Simulation summary

According to r²SCAN, Co2RhPd (space group P4/mmm) has a C_abs/V of a small sphere in water (400–700 nm) of 12 μm²/μm³ and a C_abs/V of a small sphere in water (700–1350 nm) of 3.2 μm²/μm³. At the r²SCAN level, Sc3RhZn2 (space group Cmmm) shows a C_abs/V of a small sphere in water (400–700 nm) of 20 μm²/μm³ and a C_abs/V of a small sphere in water (700–1350 nm) of 7.8 μm²/μm³. According to r²SCAN, Sc6Pd5Ge (space group P2/m) has a C_abs/V of a small sphere in water (400–700 nm) of 26 μm²/μm³ and a C_abs/V of a small sphere in water (700–1350 nm) of 7.6 μm²/μm³. According to r²SCAN, Pd4Au3Bi (space group I4/mmm) has a C_abs/V of a small sphere in water (400–700 nm) of 20 μm²/μm³ and a C_abs/V of a small sphere in water (700–1350 nm) of 4.7 μm²/μm³. At the r²SCAN+rVV10 level, Ba3AuN (space group P21/m, no. 11) shows a C_abs/V of a small sphere in water (400–700 nm) of 29 μm²/μm³ and a C_abs/V of a small sphere in water (700–1350 nm) of 14 μm²/μm³. At the r²SCAN level, CaAuInAl (space group Cmc21, no. 36) shows a C_abs/V of a small sphere in water (400–700 nm) of 12 μm²/μm³ and a C_abs/V of a small sphere in water (700–1350 nm) of 6.1 μm²/μm³. At the r²SCAN level, SrMg5Ge3 (space group Cmcm) shows a C_abs/V of a small sphere in water (400–700 nm) of 8.0 μm²/μm³ and a C_abs/V of a small sphere in water (700–1350 nm) of 1.1 μm²/μm³. According to r²SCAN, RhPd2Zn3 (space group P4/mmm, no. 123) has a C_abs/V of a small sphere in water (400–700 nm) of 21 μm²/μm³ and a C_abs/V of a small sphere in water (700–1350 nm) of 5.6 μm²/μm³. According to r²SCAN, La2NCl (space group R-3m) has a C_abs/V of a small sphere in water (400–700 nm) of 37 μm²/μm³ and a C_abs/V of a small sphere in water (700–1350 nm) of 6.5 μm²/μm³. According to r²SCAN, MgHfZn3 (space group Cmcm) has a C_abs/V of a small sphere in water (400–700 nm) of 14 μm²/μm³ and a C_abs/V of a small sphere in water (700–1350 nm) of 4.4 μm²/μm³. At the r²SCAN level, Y2Ir3PtAl4 (space group P-4m2, no. 115) shows a C_abs/V of a small sphere in water (400–700 nm) of 15 μm²/μm³ and a C_abs/V of a small sphere in water (700–1350 nm) of 6.1 μm²/μm³. At the r²SCAN level, ScPd8 (space group I4/mmm) shows a C_abs/V of a small sphere in water (400–700 nm) of 16 μm²/μm³ and a C_abs/V of a small sphere in water (700–1350 nm) of 4.2 μm²/μm³. According to r²SCAN, NbNi12Sn3 (space group P4/mmm, no. 123) has a C_abs/V of a small sphere in water (400–700 nm) of 15 μm²/μm³ and a C_abs/V of a small sphere in water (700–1350 nm) of 2.9 μm²/μm³. According to r²SCAN, Sc2Pd3Ag4 (space group C2/m, no. 12) has a C_abs/V of a small sphere in water (400–700 nm) of 14 μm²/μm³ and a C_abs/V of a small sphere in water (700–1350 nm) of 8.3 μm²/μm³. At the r²SCAN level, Rh4SnGe3 (space group Pm) shows a C_abs/V of a small sphere in water (400–700 nm) of 14 μm²/μm³ and a C_abs/V of a small sphere in water (700–1350 nm) of 4.9 μm²/μm³. According to r²SCAN, Nb2NiSi2 (space group C2/m, no. 12) has a C_abs/V of a small sphere in water (400–700 nm) of 12 μm²/μm³ and a C_abs/V of a small sphere in water (700–1350 nm) of 4.6 μm²/μm³. At the r²SCAN level, Ti8O2N3 (space group C2/m) shows a C_abs/V of a small sphere in water (400–700 nm) of 16 μm²/μm³ and a C_abs/V of a small sphere in water (700–1350 nm) of 4.4 μm²/μm³. According to r²SCAN, Sr2Ir2GaSi (space group P4mm) has a C_abs/V of a small sphere in water (400–700 nm) of 22 μm²/μm³ and a C_abs/V of a small sphere in water (700–1350 nm) of 4.7 μm²/μm³. At the r²SCAN level, YZr5 (space group P-62m, no. 189) shows a C_abs/V of a small sphere in water (400–700 nm) of 12 μm²/μm³ and a C_abs/V of a small sphere in water (700–1350 nm) of 4.0 μm²/μm³. At the r²SCAN level, La2Pd5Ga4 (space group Fmmm, no. 69) shows a C_abs/V of a small sphere in water (400–700 nm) of 23 μm²/μm³ and a C_abs/V of a small sphere in water (700–1350 nm) of 5.7 μm²/μm³. At the r²SCAN level, Ba2ZnGa2 (space group C2/m) shows a C_abs/V of a small sphere in water (400–700 nm) of 15 μm²/μm³ and a C_abs/V of a small sphere in water (700–1350 nm) of 6.6 μm²/μm³. According to r²SCAN+rVV10, BaPdBi (space group P63/mmc) has a C_abs/V of a small sphere in water (400–700 nm) of 26 μm²/μm³ and a C_abs/V of a small sphere in water (700–1350 nm) of 7.4 μm²/μm³. According to r²SCAN, Y2Pt2Ag (space group P4/mbm) has a C_abs/V of a small sphere in water (400–700 nm) of 21 μm²/μm³ and a C_abs/V of a small sphere in water (700–1350 nm) of 5.7 μm²/μm³. According to r²SCAN, Sc4Cu2In5 (space group P2/m, no. 10) has a C_abs/V of a small sphere in water (400–700 nm) of 17 μm²/μm³ and a C_abs/V of a small sphere in water (700–1350 nm) of 5.9 μm²/μm³.